Simulation summary

* monoclinic WAlO4 [C2/m]: Boltzmann equation in r2SCAN+U average κ_lat (r2SCAN+U, 300 K) 32.3 W m⁻¹ K⁻¹
* monoclinic Co3LaO6 [C2/m], temperature: 300: Boltzmann equation in r2SCAN+U average κ_lat (r2SCAN+U, 300 K) 31.6 W m⁻¹ K⁻¹, minimum over directions of the lattice thermal conductivity κ_l at 300 K from Boltzmann transport using r2SCAN with a Hubbard U correction 12.21 W m⁻¹ K⁻¹, ratio of κ_ph along the most conductive direction to that along the least conductive (300 K, Boltzmann equation, r²SCAN+U) 3.75, r2SCAN+U average phonon linewidth-to-frequency ratio at 300 K 0.5 %, off-diagonal share of the phonon thermal conductivity at 300 K in an r2SCAN+U BTE calculation 1 %